At the hybrid DFT (HSE06) level, a (100) slab of Mn-Co-Ni compound MnCo$_{4}$Ni$_{4}$ (film thickness ~11 Å, plane indexed on the ordered lattice) shows a calculated energy band gap of 0.00 eV.